DFT results

Task: estimate the PBEsol result for Ti3Co (Immm).
Answer: density of states within about 0.2 eV of the Fermi level 1.188 states/eV per atom, mean Fermi velocity 2.431 10⁵ m/s, shear modulus (Hill average) 56.01 GPa, Young's modulus (Hill average) 148.7 GPa, Poisson's ratio (Hill average) 0.328 and longitudinal speed of sound in a polycrystal 6.110 km/s